Simulation summary

Calculations on Ir₂CuZn₈ (No. 71) with r2SCAN meta-GGA yield a field gradient Vzz (Ir) of 12.4 ×10²¹ V/m², a field gradient's asymmetry (Ir) of 0.98, a quadrupole coupling size (Ir) of 245 MHz and a highest NQR line (Ir) of 141 MHz. Calculations on Cs₂HgPdF₆ (No. 139) with r2SCAN meta-GGA yield a field gradient Vzz (Cs) of -0.116 ×10²¹ V/m², a quadrupole coupling size (Cs) of 0.0096 MHz, a highest NQR line (Cs) of 0.0021 MHz, a field gradient Vzz (Hg) of -38.6 ×10²¹ V/m² and a field gradient's asymmetry (Hg) of 0.00. Calculations on BaAgAu4 (F-43m) with r2SCAN meta-GGA yield a field gradient Vzz (Au) of -25.0 ×10²¹ V/m², a field gradient's asymmetry (Au) of 0.00, a quadrupole coupling size (Au) of 331 MHz and a highest NQR line (Au) of 165 MHz. Calculations on Mg₄Pd₅Pt₄ (No. 87) with r2SCAN meta-GGA yield a field gradient Vzz (Pt) of 6.71 ×10²¹ V/m² and a field gradient's asymmetry (Pt) of 0.01.